formula; system; theory; remark; work function [eV]
Nb2S3Te; two-dimensional crystal; PBE; doubtful; 5.1
TaSe2; two-dimensional crystal; r2SCAN; -; 5.5
SnSSe; two-dimensional crystal, in the WSSe lattice; PBE; doubtful; 5.4
Fe2STe; two-dimensional crystal; PBEsol; doubtful: a missing or small moment may come from starting with too little spin, or none; 4.3
TiSSe; two-dimensional crystal; PBEsol; doubtful; 5.5
Hg3Ga3Se2STe3; two-dimensional crystal; PBE; doubtful; 5.0
LaI2; sheet, +3.2% biaxial strain in its plane; PW91; -; 4.0
Sn2SSe2Te; two-dimensional crystal, in the Zr2SSe2Te lattice; PBE; doubtful; 5.2
Sn4Se3STe4; two-dimensional crystal; r2SCAN+D3(BJ); doubtful; 5.6
ZrSeTe; two-dimensional crystal, uniaxial strain εyy = -1.6%, y in-plane and ⊥ shortest lattice vector; PBE; doubtful; 4.9
HfSTe; two-dimensional crystal; LDA; -; 5.0
SnMoS4; two-dimensional crystal; PBEsol; -; 6.0
ZrTe2; two-dimensional crystal, uniaxially strained by +1% along a shortest lattice vector; r2SCAN; -; 4.9
NbWS4; two-dimensional crystal, in-plane εxx = εyy = +4%; PBEsol; -; 6.0
HfPtZr2Te8; two-dimensional crystal; PBE; -; 4.7
TiMoTe4; two-dimensional crystal; r2SCAN; -; 4.9
NiSnO2Cl2; two-dimensional crystal; LDA; doubtful; 4.7
TiS2; two-dimensional crystal; LDA; -; 6.0
Nb2Se2STe; two-dimensional crystal; HSE06; doubtful: this k-mesh is coarse for a metal; 5.4
NbSe2; two-dimensional crystal; PBE; -; 4.9
MoReSe3S; sheet, +2.4% uniaxial strain along a shortest lattice vector, other dimensions held; LDA; -; 4.4
ZrSnSSe3; two-dimensional crystal, uniaxially strained by +1.2% along a shortest lattice vector; HSE03; doubtful: the run may have ended in a false, metastable or unconverged electronic or spin state; 6.4
PtTaVS6; sheet; r2SCAN; -; 5.5
Ti2Te3S; sheet; r2SCAN; doubtful; 5.1